Computed values

ordered Sn₀.₂₅Si₀.₂₅Ge₀.₅ [P4̄m2], uniaxial strain ∥ [001]: +1.2%; GGA-PBE; cell volume per atom: 25.9 Å3/atom
Y3Sc2AlN6 [Cm]; r²SCAN; minimum first-shell coordination distance d_min of Sc: 2.186 angstrom; first-shell Sc bond distance (max.): 2.422 angstrom